{"formula": "α-quartz SiO₂(101̄0), vicinal silanol coverage 7.6 nm⁻²", "case": "reaction O-H* + WF6 → O-WF5* + HF (first ligand exchange), 1.31 nm² surface cell", "xc": "r2SCAN+rVV10", "zero-point correction to the activation barrier (from the adsorbed state) [eV]": -0.05, "zero-point correction to the transition-state energy (relative to the separated reactants) [eV]": -0.04, "zero-point correction to the adsorption energy before reaction [eV]": 0.01, "zero-point correction to the reaction energy (from the separated reactants to the separated products) [eV]": -0.10}